{"compound": "Ru(0001), with a quarter layer of O in hcp hollows (2×2) versus amorphous SiO2 with 4.1 OH per nm²", "system": "initial uptake of MoOCl4 with no inhibitor, gas-phase precursor at a pressure of 10 Pa", "method": "transition-state theory on optB88-vdW//r2SCAN+rVV10 (no better than guessing on published processes)", "remark": "r2SCAN+rVV10 missed its lab check on sticking probabilities; first steps on ideal surfaces, not a film's selectivity; one patch of a glass that a learned potential made; the slab has a lower form; this approach missed its lab check on selectivity; uptake on O-covered Ru may be too high", "log10 of the uptake rate on O-covered Ru over that on SiO2 (250 °C)": 1.1, "log10 of the uptake rate on O-covered Ru over that on SiO2 (400 °C)": 1.9, "log10 of the uptake rate on O-covered Ru over that on SiO2 (550 °C)": 2.4}